- otherwise H-covered Si(110), reaction SnH3* → SnH* + H2(g) (elimination from an adsorbed fragment; the group's H leaves with one of its own H atoms) at two bonded surface atoms (Ge-SnH3 and Ge-H), 1.25 nm² cell: transition-state theory on ωB97M-V//r2SCAN+rVV10 with a CCSD(T) cluster correction (remark: not checked against measurements; a higher saddle may lie on the way; the surface rearranged as it relaxed) lg(k/s⁻¹) at 400 °C 2.2, lg(k/s⁻¹) at 600 °C 4.7, lg(k/s⁻¹) at 800 °C 6.3, lg(k/s⁻¹) at 1000 °C 7.4
- hydroxylated α-Al2O3(0001) with 15.3 bridging OH/nm², reaction (O)2AlCl* + H2O → (O)2Al(OH)* + HCl (co-reactant's ligand exchange; following O-H* + AlCl3 → O-AlCl2* + HCl and then O-H* + O-AlCl2* → (O)2AlCl* + HCl; the grafted Al is bonded to two O and one OH of the surface), 1.37 nm² surface cell: transition-state theory on RPBE//r2SCAN+rVV10 (remark: r2SCAN+rVV10 missed its lab check on barriers; the products lie above the transition state; the saddle may be that of another motion) log10 of the rate constant in s⁻¹ from the adsorbed state at 300 °C 8.9, log10 of the rate constant in s⁻¹ from the adsorbed state at 400 °C 9.4
- bare Si(001)-2×1, reaction GeH3SiH3(g) → GeH2SiH3* + H* (dissociative adsorption) at the two atoms of one dimer (bare Si and bare Si), 2.36 nm² supercell: transition-state theory on rev-vdW-DF2//r2SCAN+rVV10 (remark: r2SCAN+rVV10 missed its lab check on barriers) log10 of the rate constant (s⁻¹) for reaction from the adsorbed state at 800 °C 11.1, log10 of the rate constant (s⁻¹) for reaction from the adsorbed state at 1000 °C 11.3
- bare InP(110), reaction H2S(g) → SH* + H* (dissociative adsorption; SH goes to the In atom and H to the P atom) at two top atoms that surface each other across a trough (bare In and bare P), 1.47 nm² supercell: transition-state theory on HSE06-D3(BJ)//r2SCAN+rVV10 (remark: r2SCAN+rVV10 missed its lab check on barriers) log10 of the rate constant (s⁻¹) for reaction from the adsorbed state at 400 °C 11.4, log10 of the rate constant (s⁻¹) for reaction from the adsorbed state at 550 °C 11.6, log10 of the rate constant (s⁻¹) for reaction from the adsorbed state at 700 °C 11.8
- otherwise clean Si(001)-2×1, with one Ga atom in the nearest like top site that isn't bonded to the site, reaction Cl* + H* → HCl(g) (recombinative desorption) at neighbouring atoms of two dimers in one row (Si-Cl and Si-H), 2.36 nm² cell: transition-state theory on HSE06-D3(BJ)//r2SCAN+rVV10 (remark: r2SCAN+rVV10 missed its lab check on barriers; the products lie above the transition state; the saddle may be that of another motion) lg(k/s⁻¹) at 400 °C -3.1, lg(k/s⁻¹) at 600 °C 1.0, lg(k/s⁻¹) at 800 °C 3.6, lg(k/s⁻¹) at 1000 °C 5.4
- Ge(001) 2×1 surface without co-adsorbates, reaction SiH2* → SiH* + H* (decomposition of an adsorbed fragment; the group's H moves to a surface Ge atom that is bonded to its site) bridging neighbouring atoms of two dimers in one row (Ge and Sn), 2.56 nm² surface cell: transition-state theory on r2SCAN+rVV10 (remark: this method missed its lab check on barriers; the surface rearranged as it relaxed) log10 of the rate coefficient in s⁻¹ for crossing the barrier from the path's starting point at 300 °C 5.0, log10 of the rate coefficient in s⁻¹ for crossing the barrier from the path's starting point at 400 °C 6.2, log10 of the rate coefficient in s⁻¹ for crossing the barrier from the path's starting point at 500 °C 7.2
- clean (0001) surface of Ru, reaction F* + H* → HF (ligand's removal by adsorbed hydrogen; following HF → F* + H*), 1.01 nm² surface cell: transition-state theory on RPBE//r2SCAN+rVV10 (remark: not checked against measurements) lg(k/s⁻¹) at 100 °C 0.1, lg(k/s⁻¹) at 200 °C 3.0, lg(k/s⁻¹) at 300 °C 4.9, lg(k/s⁻¹) at 400 °C 6.2
- bare α-quartz SiO2(0001), closed by siloxane bridges, etch step (*O)4Si + HF(g) + HF(g) → (*O)3SiF + *OH + HF(g) (HF breaking the Si-O back bond, with a second HF as the proton's relay), 1.44 nm² surface cell: transition-state theory on rev-vdW-DF2//r2SCAN+rVV10 (remark: r2SCAN+rVV10 missed its lab check on barriers; a higher saddle may lie on the way; a lower path may exist) log10 of the rate constant in s⁻¹ for reaction from the adsorbed state at 25 °C -39.5, log10 of the rate constant in s⁻¹ for reaction from the adsorbed state at 250 °C -18.1, log10 of the rate constant in s⁻¹ for reaction from the adsorbed state at 600 °C -6.9
- hydroxylated hexagonal La2O3(0001), with 10.0 OH per nm², reaction O-H* + AlMe2(OiPr) → O-AlMe(OiPr)* + CH4 (first ligand exchange), 1.20 nm² cell: transition-state theory on HSE06-D3(BJ)//r2SCAN+rVV10 (remark: r2SCAN+rVV10 missed its lab check on barriers; a higher saddle may lie on the way) log10 of the rate constant in s⁻¹ from the adsorbed state at 100 °C 1.3, log10 of the rate constant in s⁻¹ from the adsorbed state at 200 °C 3.6, log10 of the rate constant in s⁻¹ from the adsorbed state at 300 °C 5.1, log10 of the rate constant in s⁻¹ from the adsorbed state at 400 °C 6.2
- β-Si3N4(0001) slab capped with 6.0 NH2/nm² and 6.0 NH/nm², etch step (*N)ZrF3 + HF(g) → *NH + ZrF4(g) (HF breaking the last Zr-N back bond; once the site has reacted with 2 HF; Zr in place of the reacting Si atom; the site also has a dative bond to *NH2), 1.50 nm² surface cell: transition-state theory on HSE06-D3(BJ)//r2SCAN+rVV10 (remark: r2SCAN+rVV10 missed its lab check on barriers; a lower adsorbed state, with the proton already passed, may exist; the products lie above the transition state) log10 of the rate constant in s⁻¹ for reaction from the adsorbed state at 25 °C -5.1, log10 of the rate constant in s⁻¹ for reaction from the adsorbed state at 250 °C 2.5, log10 of the rate constant in s⁻¹ for reaction from the adsorbed state at 600 °C 6.5
- otherwise H-covered 4H-SiC(0001), reaction NH2* → NH* + H* (decomposition of an adsorbed fragment; the group's H moves to a surface Si atom that is two bonds from its site) at two neighbouring top atoms (Si-NH2 and bare Si), 0.98 nm² cell: transition-state theory on RPBE//r2SCAN+rVV10 (remark: r2SCAN+rVV10 missed its lab check on barriers) lg(k/s⁻¹) at 1100 °C 7.0, lg(k/s⁻¹) at 1350 °C 7.9, lg(k/s⁻¹) at 1600 °C 8.6
- fluorinated β-Ga2O3(010), θ(F) = 11.6 nm⁻², ligand transfer F* + GaCl3 → Cl* + GaFCl2, which hands Cl to a top Ga atom (originally bonded to 3 F and 2 O), 1.37 nm² surface cell: transition-state theory on RPBE//r2SCAN+rVV10 (remark: r2SCAN+rVV10 missed its lab check on barriers; a higher saddle may lie on the way; a lower path may exist; the products lie above the transition state; the surface is metastable, as it has a lower form) log10 of the rate constant (s⁻¹) from the adsorbed state at 150 °C 3.4, log10 of the rate constant (s⁻¹) from the adsorbed state at 250 °C 5.3, log10 of the rate constant (s⁻¹) from the adsorbed state at 350 °C 6.5
- GaN(0001), with OH on three in four of the top Ga atoms and H2O on the rest, reaction O-H* + HfCl4 → O-HfCl3* + HCl (first ligand exchange), 1.05 nm² cell: transition-state theory on HSE06-D3(BJ)//r2SCAN+rVV10 (remark: r2SCAN+rVV10 missed its lab check on barriers; other bonds change too; the polar slab has an unscreened field) log10 of the rate constant in s⁻¹ from the adsorbed state at 100 °C -2.8, log10 of the rate constant in s⁻¹ from the adsorbed state at 200 °C 0.4, log10 of the rate constant in s⁻¹ from the adsorbed state at 300 °C 2.5, log10 of the rate constant in s⁻¹ from the adsorbed state at 400 °C 4.0
- OH-covered a-HfO2 with 6.7 OH nm⁻², reaction O-H* + AlCl3 → O-AlCl2* + HCl (first ligand exchange), 1.19 nm² surface cell: transition-state theory on ωB97M-V//r2SCAN+rVV10 (remark: r2SCAN+rVV10 missed its lab check on barriers; a higher saddle may lie on the way; a more strongly bound state lies off this path; one patch of a glass that a learned potential made; the products lie above the transition state) log10 of the rate constant in s⁻¹ from the adsorbed state at 100 °C 1.2, log10 of the rate constant in s⁻¹ from the adsorbed state at 200 °C 3.6, log10 of the rate constant in s⁻¹ from the adsorbed state at 300 °C 5.1, log10 of the rate constant in s⁻¹ from the adsorbed state at 400 °C 6.2
- F-covered W(110) (8.0 F atoms per nm² on the terrace), etch step *WF4 + *F → WF5(g) (the W is an adatom, and takes F from the terrace), 1.13 nm² surface cell: transition-state theory on r2SCAN+rVV10 (remark: not checked against measurements; a higher saddle may lie on the way; the products lie above the transition state) log10[k(25 °C)/s⁻¹] for crossing the barrier -2.7, log10[k(250 °C)/s⁻¹] for crossing the barrier 3.9, log10[k(600 °C)/s⁻¹] for crossing the barrier 7.3
- F-covered Mo(110) (3.6 F atoms per nm² on the terrace), etch step *MoOF + *F → MoOF2(g) (the Mo is an adatom, and takes F from the terrace), 1.12 nm² surface cell: transition-state theory on rev-vdW-DF2//r2SCAN+rVV10 (remark: not checked against measurements; a higher saddle may lie on the way; a lower path may exist; the products lie above the transition state) log10[k(25 °C)/s⁻¹] for crossing the barrier 0.6, log10[k(250 °C)/s⁻¹] for crossing the barrier 5.8, log10[k(600 °C)/s⁻¹] for crossing the barrier 8.5
- otherwise H-covered Ge(001)-2×1, strained by −3.0% in its plane, reaction Cl* + H* → HCl(g) (recombinative desorption; both atoms leave one Ge atom) with both atoms from the first of two neighbouring top atoms that aren't dimerised (GeH-Cl and GeH-H), 2.41 nm² cell: transition-state theory on r2SCAN+rVV10 (remark: this method missed its lab check on barriers) lg(k/s⁻¹) at 300 °C -1.9, lg(k/s⁻¹) at 400 °C 0.4, lg(k/s⁻¹) at 500 °C 2.2
- clean Si(001)-(2×1) surface, reaction BH3(g) → BH2* + H* (dissociative adsorption; BH2 goes to the Sn atom and H to the Si atom) at the two atoms of one dimer (bare Si and bare Sn), 2.36 nm² surface cell: transition-state theory on r2SCAN+rVV10 (remark: this method missed its lab check on barriers) log10 of the rate constant in s⁻¹ from the adsorbed state at 400 °C 11.6, log10 of the rate constant in s⁻¹ from the adsorbed state at 600 °C 11.9, log10 of the rate constant in s⁻¹ from the adsorbed state at 800 °C 12.2, log10 of the rate constant in s⁻¹ from the adsorbed state at 1000 °C 12.3
- Cl-covered Re(0001) (3.8 Cl atoms per nm² on the terrace), etch step *ReCl4 + *Cl → ReCl5(g) (the Re is an adatom, and takes Cl from the terrace), 1.05 nm² surface cell: transition-state theory on RPBE//r2SCAN+rVV10 (remark: not checked against measurements; a higher saddle may lie on the way; the products lie above the transition state) log10[k(25 °C)/s⁻¹] for crossing the barrier 6.4, log10[k(250 °C)/s⁻¹] for crossing the barrier 9.1, log10[k(600 °C)/s⁻¹] for crossing the barrier 10.4
- adsorbate-free amorphous InGaZnO4, etch step Br2(g) → Br (on 1 In and 1 Zn) + Br (on 1 O) (Br2 breaking its Br-Br bond), 1.16 nm² surface cell: transition-state theory on HSE06-D3(BJ)//r2SCAN+rVV10 (remark: not checked against measurements; a lower path may exist; one patch of a glass that a learned potential made) log10 of the rate constant of crossing the barrier in s⁻¹ (from an intermediate, 25 °C) 4.1, log10 of the rate constant of crossing the barrier in s⁻¹ (from an intermediate, 250 °C) 7.6, log10 of the rate constant of crossing the barrier in s⁻¹ (from an intermediate, 600 °C) 9.5
- hydrogen-covered GaN(0001), reaction H* + H* → H2(g) (recombinative desorption) at two neighbouring top atoms (In-H and Ga-H), 3/4 ML H, 1.05 nm² supercell: transition-state theory on rev-vdW-DF2//r2SCAN+rVV10 (remark: r2SCAN+rVV10 missed its lab check on barriers; the products lie above the transition state) lg(k/s⁻¹) at 700 °C 6.5, lg(k/s⁻¹) at 900 °C 7.6, lg(k/s⁻¹) at 1100 °C 8.4
- H-covered In0.25Ga0.75N(000-1), reaction Mg(C5H5)2(g) + H* → MgC5H5* + C5H6(g) (exchange with a surface group; the molecule's C atom bonds to the surface group's H atom, and the rest of the molecule stays on the surface) at a surface N atom, H on three top atoms in four, 1.11 nm² cell: transition-state theory on HSE06-D3(BJ)//r2SCAN+rVV10 (remark: not checked against measurements; a higher saddle may lie on the way; a lower path may exist; one random arrangement of the alloy) log10 of the rate constant in s⁻¹ from the adsorbed state at 700 °C 0.4, log10 of the rate constant in s⁻¹ from the adsorbed state at 900 °C 2.6, log10 of the rate constant in s⁻¹ from the adsorbed state at 1100 °C 4.2
- clean (111) surface of Ir, reaction Et* + H* → C2H6 (ligand's removal by adsorbed hydrogen; following C2H6 → Et* + H*), 1.02 nm² surface cell: transition-state theory on r2SCAN+rVV10 (remark: not checked against measurements) lg(k/s⁻¹) at 100 °C 4.4, lg(k/s⁻¹) at 200 °C 6.3, lg(k/s⁻¹) at 300 °C 7.5, lg(k/s⁻¹) at 400 °C 8.4
- clean Si(001)-(2×1) with one subsurface As atom just below the reaction site, reaction AsH3(g) → AsH2* + H* (dissociative adsorption) at the two atoms of one dimer (bare Si and bare Si), 2.36 nm² surface cell: transition-state theory on HSE06-D3(BJ)//r2SCAN+rVV10 (remark: r2SCAN+rVV10 missed its lab check on barriers; its electronic state is in doubt) log10 of the rate constant in s⁻¹ from the adsorbed state at 1000 °C 10.1